Computed values

crystal; system; theory; remark; result
a-SiO₂ slab with 4.1 surface OH per nm²; "reaction O-H* + AlH3(NMe3) → O-AlH2(NMe3)* + H2 (AlH3(NMe3) = trihydrido(trimethylamine)aluminium) at a full inhibitor layer of (dimethylamino)trimethylsilane (bound by SiMe3(NMe2) + H* → SiC3H9* + C2H7N; 2.8 per nm²), 1.45 nm² surface unit cell, gas-phase pressure of 10 Pa"; transition-state theory on optB88-vdW//r2SCAN+rVV10; "not checked against measurements; one patch of a glass that a learned potential made; the slab has a lower form; with estimated vibrations"; "log10 of the net rate per site in s⁻¹ at 150 °C, for this reaction in the absence of competing ones -8.3; log10 of the net rate per site in s⁻¹ at 250 °C, for this reaction in the absence of competing ones -6.9; log10 of the net rate per site in s⁻¹ at 350 °C, for this reaction in the absence of competing ones -5.9"
hydroxylated monoclinic HfO2(-111), with 2.3 terminal OH and 2.3 bridging OH per nm²; reaction HfCp(NMe2)3 → Hf(C5H5)(NMe2)2* + NMe2* (HfCp(NMe2)3 = (cyclopentadienyl)tris(dimethylamido)hafnium), 1.31 nm² cell, gas at 10 Pa; transition-state theory on optB88-vdW//r2SCAN+rVV10; "r2SCAN+rVV10 missed its lab check on sticking probabilities; the product can fall back, so it assumes a further step that takes 1 s; with estimated vibrations"; "log10 of the net rate per site in s⁻¹ at 150 °C, for this reaction in the absence of competing ones 4.1; log10 of the net rate per site in s⁻¹ at 250 °C, for this reaction in the absence of competing ones 2.7; log10 of the net rate per site in s⁻¹ at 350 °C, for this reaction in the absence of competing ones -0.5; log10 of the net rate per site in s⁻¹ at 450 °C, for this reaction in the absence of competing ones -3.0"
bare tungsten(110); "reaction MoO2Cl2 → MoO2Cl* + Cl* at a full inhibitor layer of butanethiol (bound by BuSH → C4H9S* + ½ H2; 6.1 per nm²), less one molecule per cell,, 1.48 nm² surface unit cell, gas-phase pressure of 10 Pa"; transition-state theory on r2SCAN+rVV10; "not checked against measurements; from a constrained structure, not a true saddle; the adsorbed precursor is ionized, so this holds only at about one per cell; the inhibitors move aside, over an unknown barrier; the reference layer relaxed to a lower form; the top may be a constrained point on the way into the layer; with estimated vibrations"; "log10 of the net rate per site in s⁻¹ at 250 °C, for this reaction in the absence of competing ones 4.2; log10 of the net rate per site in s⁻¹ at 400 °C, for this reaction in the absence of competing ones 4.1; log10 of the net rate per site in s⁻¹ at 550 °C, for this reaction in the absence of competing ones 3.8"
pristine TiN(100); "reaction ZrCp(NMe2)3 → C11H22N3Zr* + H* (by C-H scission, with the H going to the surface's N; ZrCp(NMe2)3 = (cyclopentadienyl)tris(dimethylamido)zirconium), 1.16 nm² surface unit cell, gas-phase pressure of 10 Pa"; transition-state theory on r2SCAN+rVV10; "this method missed its lab check on sticking probabilities; crowded by its periodic images; the product can fall back, so it assumes a further step that takes 1 s; with estimated vibrations"; "log10 of the net rate per site in s⁻¹ at 150 °C, for this reaction in the absence of competing ones -10.7; log10 of the net rate per site in s⁻¹ at 250 °C, for this reaction in the absence of competing ones -8.4; log10 of the net rate per site in s⁻¹ at 350 °C, for this reaction in the absence of competing ones -7.5; log10 of the net rate per site in s⁻¹ at 450 °C, for this reaction in the absence of competing ones -8.8"
bare copper(111); "reaction C6H13S* → C6H13* + S* at a full inhibitor layer of hexanethiol (bound by HexSH → C6H13S* + ½ H2; 6.1 per nm²), surface cell area 1.48 nm²"; transition-state theory on optB88-vdW//r2SCAN+rVV10; "r2SCAN+rVV10 missed its lab check on layers' densities and losses; the product can fall back, so it assumes a further step that takes 1 s; the products may lie far above their lowest places; with estimated vibrations"; log10 of the net rate per site in s⁻¹ at 150 °C, for this reaction in the absence of competing ones -14.6
Ru(0001) surface covered by a quarter monolayer of oxygen on hcp sites in a (2×2) pattern; "reaction [C6H5N]* + Hf(NMe2)4 → NMe2* + [C6H5N]Hf(NMe2)3 (Hf(NMe2)4 = tetrakis(dimethylamido)hafnium) at a full inhibitor layer of aniline (bound by aniline → C6H6N* + ½ H2; 4.0 per nm²), less one molecule per cell,, 1.76 nm² surface unit cell, gas-phase pressure of 10 Pa"; transition-state theory on optB88-vdW//r2SCAN+rVV10; "not checked against measurements; the top may be a constrained point on the way into the layer; what leaves is a radical; with estimated vibrations"; "log10 of the net rate per site in s⁻¹ at 150 °C, for this reaction in the absence of competing ones -21.4; log10 of the net rate per site in s⁻¹ at 250 °C, for this reaction in the absence of competing ones -18.3; log10 of the net rate per site in s⁻¹ at 350 °C, for this reaction in the absence of competing ones -16.2"